We ran RPBE//r²SCAN+rVV10 on the reaction O-SiH(NMe2)2* + H2O → O-SiH(NMe2)(OH)* + HNMe2 (co-reactant's ligand exchange; following O-H* + SiH(NMe2)3 → O-SiH(NMe2)2* + HNMe2; the grafted Si is bonded to one O of the surface) on alpha-cristobalite SiO₂ (101) surface, single silanol coverage 4.9 /nm² (1.63 nm² cell) (remark: not checked against measurements) and found that its adsorption energy before reaction (negative if bound) is -0.16 eV and its reaction energy (from the separated reactants to the separated products, at the best site found) is -0.77 eV.
When an In atom (bonded to 5 O; to 4 O without the defect; 3.97 Å from the defect) at an O vacancy holding one H (charge +1; as H on metal; the missing O was bonded to 1 In and 2 Ga; nearest metals Ga at 2.1 Å, Ga at 2.5 Å, In at 3.1 Å, Ga at 3.2 Å and Ga at 3.6 Å) in amorphous In-Ga mixed oxide with a molar In-to-Ga ratio of 2:1 is calculated with LAK on r²SCAN geometries (remark: such values missed their lab check, which had only other elements; a learned potential made the glass), the quadrupole coupling C_Q of ¹¹⁵In is -338 MHz.
We ran CCSD(T)//ωB97X-D3(BJ) on the gas-phase dissociative ionization e⁻ + nHexNH2 → CH3CH2CH2CH2CH2 + CH2NH2⁺ + 2 e⁻ (parent molecule: hexylamine) and found that its thermochemical threshold energy at 0 K is 9.72 eV.
We ran RPBE ΔSCF on r²SCAN+rVV10 geometries on a C atom (bonded to 3 H and C; C-C 1.51 Å) of intact adsorbed acetylacetone (enol) on bare Ir(111) surface (coverage 0.98 per nm²) (remark: not checked against measurements) and found that its core-level C 1s binding-energy shift (relative to C bonded to 3 H and C in gaseous Hacac, 1.50 Å from its heavy neighbour, after adding the adsorbate-free surface's work function) is -1.28 eV.
When In on Al's site in wurtzite AlN (P63mc) (neutral, 1e20 defects/cm³, 300 K, relaxation-time approximation) is calculated with r²SCAN + T-matrix and Boltzmann transport (remark: this method missed its lab check), the phonon frequency (below which 50% of the heat is carried) is 6.4 THz and the phonon mean free path (below which 50% of the heat is carried) is 64 nm.
We ran HSE06 on r²SCAN geometries on the coherent twin boundary on (111) in AlSb (F-43m) (a rotation twin, under 2% tensile biaxial strain in the plane) and found that its step in an electron's potential energy across the fault (going towards the cation face) is 0.009 eV.
When the reaction Mo((CH3)3CNH)((CH3)3CN)(NH2)* → Mo((CH3)3CNH2)((CH3)3CN)(NH)* on Mo/N-terminated β-Mo2N(001) is calculated with harmonic transition-state theory on r²SCAN+rVV10//rev-vdW-DF2 (remark: the same calculation in rev-vdW-DF2 missed its lab check on barriers), the log10 of the backward rate constant in s⁻¹ (300 °C) is 8.2.
We ran LAK on Mo₆AgS₈ Chevrel phase (r2SCAN structure) and found that its product ρλ of resistivity and mean free path (constant mean free path, along a) is 37.1 ×10⁻¹⁶ Ω m², its product ρλ of resistivity and mean free path (constant mean free path, along c) is 28.6 ×10⁻¹⁶ Ω m² and its product ρλ of resistivity and mean free path (constant mean free path, from the conductivity's mean over directions) is 33.8 ×10⁻¹⁶ Ω m².
We ran PBEsol ΔSCF on r²SCAN geometries on a pair made of Al replacing Ga and an O vacancy in indium gallium zinc oxide InGaZnO₄ (No. 10) (Ga and Zn ordered in rows, charge 0, on the O site with 2 Ga at 1.88 to 2.15 Å and 2 Zn at 1.97 Å, atom: Al with 4 O at 1.76 to 1.78 Å, part of the defect) (remark: such values missed their lab check, which had only other elements) and found that its core-level Al 2p binding-energy shift (relative to Al on Ga's site at charge 0) is -0.14 eV.
We ran DFT (r2SCAN) on an O atom (bonded to 2 In and 1 Zn; 2.82 Å from the defect) at an O vacancy holding one H (charge +1; as H on metal; the missing O was bonded to 2 In and 2 Zn; nearest metals Zn at 1.8 Å, Zn at 1.9 Å, In at 2.0 Å, In at 2.6 Å and In at 3.7 Å) in a-InGaZnO (In:Ga:Zn = 4:2:3) (remark: not checked against measurements; a learned potential made the glass; without the cell's charged background, about 0.2 eV higher per unit of positive charge; with the core hole its sign may differ) and found that its initial-state O 1s binding-energy shift (relative to its element's mean in the defect-free film) is -0.25 eV and its initial-state O 1s binding-energy shift (relative to the same atom without the defect) is 0.19 eV.
When the reaction N-H* + Hf(NMe2)4 → N-Hf(NMe2)3* + HNMe2 (Hf(NMe2)4 = tetrakis(dimethylamido)hafnium) at a full inhibitor layer of trichloro(propyl)silane (bound by Si(nPr)Cl3 + H* → SiC3H7Cl2* + HCl; 2.6 per nm²), less one molecule per cell, on amorphous Si3N4 with 4.3 NH2 and 4.3 NH per nm² (1.16 nm² cell, gas at 10 Pa) is calculated with transition-state theory on HSE06-D3(BJ)//r²SCAN+rVV10 (remark: not checked against measurements; its edge-sharing tetrahedra may be unusually reactive; one patch of a glass that a learned potential made; the slab has a lower form; with estimated vibrations), the Arrhenius activation energy of the reaction from the adsorbed state (250 °C) is 1.16 eV, the log10 of the rate constant of the reaction from the adsorbed state in s⁻¹ (250 °C) is -2.7, the log10 of the reverse rate constant in s⁻¹ (250 °C) is 9.5 and the log10 of the reaction probability per collision (250 °C) is -16.3.
When the reaction O-H* + SiMe3(NMe2) → O-SiMe3* + HNMe2 (first ligand exchange) on hydroxylated (0001) surface of hexagonal La₂O₃ with 10.0 OH groups per nm² (1.20 nm² cell) is calculated with RPBE//r²SCAN+rVV10 (remark: r2SCAN+rVV10 missed its lab check on barriers; a higher saddle may lie on the way), the activation barrier (from the adsorbed state) is 1.43 eV, the transition-state energy (relative to the separated reactants) is 1.69 eV, the reverse barrier (from the adsorbed products) is 2.20 eV and the overall barrier (largest rise from any state to a later one, desorption included) is 1.69 eV.
When Si on Hf's site in HfSiO4 (I41/amd) (charge +2, spin 1, about C1 symmetry, nucleus: Si with 4 O at 1.57 to 1.67 Å, 3.29 Å from the atom with the most spin) is calculated with PBEsol on HSE06 geometries (remark: a lower, rearranged state exists; the isotropic part lacks core polarization), the isotropic ²⁹Si hyperfine coupling a is 13.2 MHz and the axial ²⁹Si hyperfine coupling b (A∥ = a + 2b) is 0.31 MHz.
When a W atom (bonded to 2 O at 2.04 to 2.07 Å and 6 W at 2.64 to 3.12 Å; in the electrode's outer plane that the polarization points towards) in a stack of orthorhombic Hf₀.₅Zr₀.₅O₂ sandwiched between W(001) electrodes with 6.0 additional O atoms/nm² is calculated with DFT (r2SCAN) (remark: one small model of the interface; the stack has a lower, rebuilt form), the Bader charge of W (ground state) is 0.73 e.
We ran hybrid DFT (HSE06) on oxygen vacancy with 2 incorporated chlorine atoms near the interface of amorphous HfO₂ on amorphous In₂O₃ (0.6 Å into the amorphous In2O3 from interface 1) (remark: one site in one model) and found that its net spin moment (charge state +2) is 0.00 μB.
We ran r²SCAN-D4//rev-vdW-DF2 on solid Sn(C7H15N2O)2 (C7H15N2O has SMILES CN(C)C([O-])=NC(C)(C)C) (molecular crystal, space group P-1, 2 formula units per primitive cell) (remark: the same calculation in rev-vdW-DF2 missed its lab check on differences between like compounds) and found that its static sublimation energy (no vibrations) is 112.4 kJ/mol, its sublimation enthalpy at 298 K is 107.4 kJ/mol and its D4 dispersion part of the static sublimation energy is 74.0 kJ/mol.
When Ni(111) (FM state) with Ti on one Ni site 2.0 Å deep is calculated with r²SCAN+rVV10 on rescaled rev-vdW-DF2 geometries (remark: the same calculation in rev-vdW-DF2 missed its lab check on pure metals), the substitution energy (Ti taken from solid Ti, Ni returned to ferromagnetic solid Ni) is -1.40 eV and the segregation energy (from the like site 4.0 Å deep, negative if this site is favored) is -0.19 eV.
When interstitial Ta at the 30° Shockley partial in Si (Fd-3m) (Burgers vector 1/6⟨112⟩, line along ⟨110⟩, glide plane (111), core structure: glide set, with its core atoms paired along the line, one defect per 15.4 Å of line) is calculated with DFT (r2SCAN), the distance from Ta to its nearest atom (in the bulk, charge 0) is 2.45 Å, the Löwdin charge of Ta (in the bulk, charge 0) is 0.03 e, the Hirshfeld moment of Ta (in the bulk, charge 0) is 0.33 μB and the relaxation volume (in the bulk, charge 0) is 6.5 Å³.
When the elementary step CCCCC* + * → CCC* + C2* on Si-terminated TiSi₂(111) in the C54 phase is calculated with optB88-vdW//rev-vdW-DF2 (remark: the same calculation in rev-vdW-DF2 missed its lab check; the surface itself rearranges; a much lower path may exist), the activation barrier from the adsorbed reactant is 1.33 eV.
When a freestanding 6-cation-layer (-201) slab cleaved from bulk C2/m β-Ga₂O₃ (indexed on a 12.2 × 3.0 × 5.8 Å cell, 2×1 cell, with 6 H2O taken up on each face per 45 Å² cell) is calculated with r²SCAN+rVV10 (remark: not checked against measurements), the mean bond length in cation layer 1 (counted from the surface, mean of both faces) is 1.926 Å, the mean bond length in cation layer 2 (counted from the surface, mean of both faces) is 1.928 Å and the mean bond length in cation layer 3 (counted from the surface, mean of both faces) is 1.931 Å.
When the reaction H2 → H* + H* (on the surface's metal atoms) on bare tetragonal W2N(001), of the β-Mo2N type (1.46 nm² cell, gas at 10 Pa) is calculated with transition-state theory on r²SCAN+rVV10 (remark: this method missed its lab check on barriers; assumes that the H is carried off; the adsorbed molecule has a nearly broken bond; the slab has a lower form), the log10 of the net rate per site in s⁻¹, ignoring competing reactions (150 °C) is 5.3, the log10 of the net rate per site in s⁻¹, ignoring competing reactions (250 °C) is 5.2, the log10 of the net rate per site in s⁻¹, ignoring competing reactions (350 °C) is 5.2 and the log10 of the net rate per site in s⁻¹, ignoring competing reactions (450 °C) is 5.1.
When a pair made of Cl replacing C and O in an interstitial position in 4H-SiC (No. 186) (4H polytype, charge 0, spin 1/2, on the quasi-cubic site of C, about Cs symmetry, nucleus: C with 4 Si at 1.87 to 1.89 Å, 4.34 Å from the atom with the most spin, mean of 2 alike) is calculated with DD-PBE0 on HSE06 geometries, the isotropic ¹³C hyperfine coupling a is 32.7 MHz, the axial ¹³C hyperfine coupling b (A∥ = a + 2b) is 1.05 MHz and the net spin on the atom (in its Voronoi cell) is 0.014 electrons.
We ran HISS on V_O with added S near the a-SiO₂/a-InGaZnO₄ interface (model 2) (1.3 Å into the amorphous InGaZnO4 from interface 2) (remark: one site in one model; a lower structure may be missing; includes a wider rearrangement of the stack; an unsure charge correction; its depth differs with its charge; not checked against measurements) and found that its passivation reaction energy (negative if exothermic) exchanging atoms with orthorhombic S8 (Fermi level at mid-gap of amorphous InGaZnO4) is -1.11 eV and its passivation reaction energy (negative if exothermic) from H2S, releasing H2 (Fermi level at mid-gap of amorphous InGaZnO4) is -0.61 eV.
When polar orthorhombic (Pca21) Hf0.5Zr0.5O2 (clamped to the polar phase's (001) plane at +2% biaxial strain, in its own lowest orientation, one quasi-random Hf16Zr16O64 cell) is calculated with r²SCAN+rVV10, the effective coordination number of Hf is 6.7, the mean bond length of Hf is 2.141 Å, the effective coordination number of Zr is 6.6, the mean bond length of Zr is 2.154 Å, the effective coordination number of O is 3.4 and the mean bond length of O is 2.147 Å.
When Au on Hf's site in monoclinic HfO2 (P21/c) (net spin 1 μB at charge -4 and 0 μB at charge -5) is calculated with HSE06 + one-dimensional multiphonon theory (remark: it has rearranged away from the named sites; one charge is never the lowest (negative U); an unsure charge correction; other routes probably dominate; the repulsion is overstated; such values missed their lab check badly, and real capture can be far faster), the direct multiphonon capture cross-section at 300 K (electron capture at charge -4) is 1.3e-22 cm², the direct multiphonon capture cross-section at 150 K (electron capture at charge -4) is 1.5e-24 cm², the direct multiphonon capture cross-section at 450 K (electron capture at charge -4) is 1e-21 cm², the direct multiphonon capture coefficient at 300 K (electron capture at charge -4) is 1.2e-15 cm³/s and the activation energy of the capture cross-section near 300 K (electron capture at charge -4) is 0.14 eV.
We ran harmonic transition-state theory on rev-vdW-DF2 on the bond-breaking step that turns adsorbed N(CH₃)₂ into adsorbed CH₃NCH₂ plus hydrogen adatom on Al/Co-terminated CoAl(110) (remark: this method missed its lab check on barriers) and found that its log10 of the forward rate constant in s⁻¹ (200 °C) is 11.0, its log10 of the forward rate constant in s⁻¹ (300 °C) is 11.4, its log10 of the forward rate constant in s⁻¹ (400 °C) is 11.7 and its log10 of the backward rate constant in s⁻¹ (300 °C, per site at unit coverages) is 2.8.
We ran harmonic transition-state theory on RPBE//rev-vdW-DF2 on the surface reaction CH₂CHCH₂(ads) → CH₂CHCH(ads) + H(ads) on Co/Si-terminated CoSi(100) with 13.7 Si adatoms per nm² (1.17 nm² cell) (remark: the surface itself rearranges; the layer rearranges into a higher form than its reference, and a lower one may exist; the barrier may be far too high, as the path may not begin at the reactant's lowest pose) and found that its log10 of the forward rate constant in s⁻¹ (200 °C) is -3.9, its log10 of the forward rate constant in s⁻¹ (300 °C) is -0.7 and its log10 of the forward rate constant in s⁻¹ (400 °C) is 1.5.
We ran r²SCAN ΔSCF on r²SCAN+rVV10 geometries on a C atom (in C9H17HfN2; bonded to 3 H and N; one of 4 alike) of reacted HfCp(NMe2)3 (split into C9H17HfN2 (on Mo and O) and C2H6N (on Mo)) on p(2×1)-O/Mo(110) (0.5 ML, threefold hollow) (coverage 0.89 per nm²) (remark: its lab check passed, but had no case like this; other products may be lower) and found that its core-level C 1s binding energy (from the Fermi level, calibrated to one measured line) is 285.09 eV.
We ran rev-vdW-DF2 on cyclo[CH₂CH₂CH₂CH₂CH₂CH₂CH₂CH] on Si-terminated PtSi(011) (axes b < a < c) (remark: this method missed its lab check) and found that its formation energy (against CH4(g) and H2(g)) is 4.54 eV.
We ran transition-state theory with Eckart tunneling on PW6B95-D3(BJ)//ωB97X-D3(BJ) on the gas-phase insertion MoH2Cp2 + SiF2 → MoH(SiHF2)Cp2 (remark: the same calculation in ωB97M-V missed its lab check on rates; part of the path wasn't followed, so the barrier may be higher; may be far slower at low pressure) and found that its log10 of the rate constant in cm³ molecule⁻¹ s⁻¹ (100 °C, high-pressure limit) is -16.9, its log10 of the rate constant in cm³ molecule⁻¹ s⁻¹ (200 °C, high-pressure limit) is -16.4, its log10 of the rate constant in cm³ molecule⁻¹ s⁻¹ (300 °C, high-pressure limit) is -16.0 and its log10 of the rate constant in cm³ molecule⁻¹ s⁻¹ (400 °C, high-pressure limit) is -15.7.
We ran r²SCAN+rVV10 on B on P's site in zinc-blende InP (F-43m) (remark: this charge state isn't settled) and found that its distance from the B atom to its nearest neighbour, In (charge 0) is 2.28 Å and its displacement of the B atom from the lattice site (charge 0) is 0.02 Å.
We ran DFT (r2SCAN) on an O atom (bonded to 2 In, 1 Ga and 1 Zn; 2.88 Å from the defect) at interstitial H (charge +1; as a hydroxyl; nearest metals Zn at 2.4 Å, Ga at 2.5 Å, In at 2.6 Å, In at 2.7 Å and In at 2.7 Å) in a-InGaZnO (In:Ga:Zn = 2:1:1) (remark: not checked against measurements; a learned potential made the glass; without the cell's charged background, about 0.2 eV higher per unit of positive charge; with the core hole its sign may differ) and found that its initial-state O 1s binding-energy shift (relative to its element's mean in the defect-free film) is 0.54 eV and its initial-state O 1s binding-energy shift (relative to the same atom without the defect) is 0.30 eV.